Simulation summary

Crystal; Symmetry; System; Method; Calculated band gap [eV]
trigonal Al2CS; P3m1; -2.4% biaxial strain parallel to (11-20), zero out-of-plane strain; HSE06; 2.38
cubic GdB6; Pm-3m; -; PBE; 0.00
In3B3Sb5As; P3m1; -; HSE06; 0.00
Li2TaNbO6; R3; +2.25% biaxial strain in the (10-10) plane; r2SCAN; 4.48